DFT results

| Crystal | Case | Functional | Remark | log₁₀ A (pre-exponential factor A in s⁻¹, with zero-point correction, 900 °C) |
|---|---|---|---|---|
| Si4O5N2 in non-crystalline form | reaction Si-O + NH3 → Si-NH2 + H-O of one molecule with one Si-O bond, for one representative 1.62 Å Si–O bond, attacked Si coordinated by 3 O and 1 N, leaving O by 2 Si, Si–O–Si angle 124° | transition-state theory on r2SCAN+rVV10 | not checked against measurements; a learned potential made the glass; the attacked bond doesn't fully break; no tunnelling or back reaction | 11.3 |
| hydrogenated amorphous silicon nitride (SiN:H) with 20% H (modelled as Si44N62H26) | reaction Si-H + H2 → Si-H + H2 of one molecule with one Si-H bond, at one 1.49 Å bond picked for a low transition state, with the attacked Si bonded to 1 H and 3 N, and the leaving H to 1 Si | transition-state theory on r2SCAN+rVV10 | not checked against measurements; the glass is a bond-switching model; other bonds change too; no tunnelling or back reaction | 11.8 |